First-principles data

r2SCAN+U+rVV10 shifted to the HSE06 gap run on Rb3Ti2Cl9 (space group Cmc2_1) finished: long-wavelength index of refraction = 1.77, electronic part of the relative permittivity (ε_el) = 3.15, refractive index at 589 nm = 1.82, zero-frequency electronic birefringence Δn(0) = 0.025, birefringence (λ = 589 nm) = 0.046, direct absorption onset at α = 1 μm⁻¹ = 2.64 eV
DFT-r2SCAN run on ScMg2Rh (space group Cmcm) finished: volume per atom = 19.6 Å³ per atom
DFT-r2SCAN run on Pd5ZnSe (space group P4/mmm) finished: shear modulus G = 52.0 GPa, modulus of elasticity in tension = 140 GPa, Poisson ratio (ν) = 0.35, ρ = 10.3 g cm⁻³, bulk modulus of elasticity = 152 GPa, A_U = 0.51
DFT-r2SCAN run on MgPtO2 (space group Cmmm) finished: magnetization M = 0.02 μB per atom
DFT-r2SCAN run on Cu2AuPS4 (space group I-42m) finished: main component V_zz of the EFG tensor at Cu = -1.02 ×10²¹ V/m², quadrupole asymmetry parameter for copper = 0.00, magnitude of C_Q(Cu) = 5.40 MHz, highest-frequency Cu NQR line = 2.70 MHz, main component V_zz of the EFG tensor at P = -0.078 ×10²¹ V/m², quadrupole asymmetry parameter for phosphorus = 0.00
r2SCAN+rVV10 run on Ra2PaAs3 (space group C2/m) finished: mean net atomic charge of Ra from Bader analysis = 1.34 e, mean net atomic charge of Pa from Bader analysis = 1.92 e, mean net atomic charge of As from Bader analysis = -1.53 e
r2SCAN+rVV10 run on BaLaPdS3 (space group Cmcm) finished: DOS at the Fermi level = 0.72 per eV per atom
DFT-r2SCAN run on SrMg3Pt (space group P2_1/m) finished: N(E_F) with SOC = 0.42 per eV per atom
DFT-r2SCAN run on YIrAl4 (space group Cmcm) finished: σ_abs/V for a small spherical nanoparticle in water at λ = 400–700 nm = 14 μm²/μm³, σ_abs/V for a small spherical nanoparticle in water at λ = 700–1350 nm = 4.6 μm²/μm³
DFT-r2SCAN run on Ca(AsF6)(BF4) (space group Pnma) finished: energy above the hull (EAH) = 0.0 meV atom⁻¹, cohesive energy = 4.57 eV atom⁻¹, ρ = 3.25 g cm⁻³
r2SCAN+U run on NiPd2F9 (space group P321) finished: ρ = 4.75 g cm⁻³
DFT-r2SCAN run on Er2MnC4 (space group P-1) finished: maximum sphere-projected spin moment m_s without 4f moments = 2.12 μ_B
DFT-r2SCAN run on Ba4AgSb3O12 (space group Im-3m) finished: bulk modulus K = 129 GPa
DFT-r2SCAN run on Ba2CaPd4Sn3 (space group P-4m2) finished: L* (CIELAB colour) = 73, CIE a* = 11, CIELAB yellow-blue coordinate b* = 8, colour coordinate C* (CIELAB) = 13
r2SCAN+rVV10 run on Rb2AgVSe4 (space group Fddd) finished: main component V_zz of the EFG tensor at V = 1.57 ×10²¹ V/m², quadrupole asymmetry parameter for vanadium = 0.64, magnitude of C_Q(V) = 1.97 MHz, highest-frequency V NQR line = 0.405 MHz, main component V_zz of the EFG tensor at Se = -9.17 ×10²¹ V/m², quadrupole asymmetry parameter for selenium = 0.80
DFT-r2SCAN run on MgAg6Al (space group P-6m2) finished: elastic modulus c11 = 139 GPa, elastic modulus c12 = 97.9 GPa, elastic modulus c13 = 63.6 GPa, elastic modulus c33 = 167 GPa, elastic modulus c44 = 18.2 GPa
r2SCAN+rVV10 shifted to the HSE06 gap run on C9H7ClN2O2 (space group P-1) finished: n(589 nm) at 44° from the b axis = 1.61, principal refractive index at 589 nm (34° from a) = 2.12, RI at 589 nm (20° from the c axis) = 2.36
DFT-r2SCAN run on ScPd2Zn9 (space group R-3m) finished: ρλ figure of merit along the worst transport axis = 36.3 ×10⁻¹⁶ Ω m²
r2SCAN+rVV10 shifted to the HSE06 gap run on demicheleite-(I) (BiSI) (space group Pnma) finished: long-wavelength index of refraction = 3.00, electronic part of the relative permittivity (ε_el) = 8.98, refractive index at 589 nm = 3.42, zero-frequency electronic birefringence Δn(0) = 0.373, birefringence (λ = 589 nm) = 0.553, direct absorption onset at α = 1 μm⁻¹ = 2.51 eV
r2SCAN+rVV10 run on CaAu2F12 (space group P-4m2) finished: mean net atomic charge of Ca from Bader analysis = 1.74 e, mean net atomic charge of Au from Bader analysis = 2.18 e, mean net atomic charge of F from Bader analysis = -0.51 e
DFT-r2SCAN run on V2Ru3Ir3 (space group Pm) finished: N(E_F) with SOC = 0.94 per eV per atom, cohesive energy including spin-orbit coupling = 6.22 eV atom⁻¹
DFT-r2SCAN run on Na3Sr(BO3)2 (space group P-3m1) finished: magnetization = 0.070 T, Fermi-level spin polarization = -100 %
DFT-r2SCAN run on Pd5TlAs (space group P4/mmm) finished: N(E_F) with SOC = 0.16 per eV per atom
DFT-r2SCAN run on La6IrPt3 (space group P21/c) finished: electron occupation of the 5d subshell per platinum atom = 8.9, Pt 5d-band center vs. E_F (occupied states) = -3.58 eV